Simulation summary

crystal & symmetry & method & remark & product of resistivity and electron mean free path, averaged over directions [10⁻¹⁶ Ω m²] \\
\hline
WCu3 & Pm-3m & DFT-PBEsol & doubtful & 7.175 \\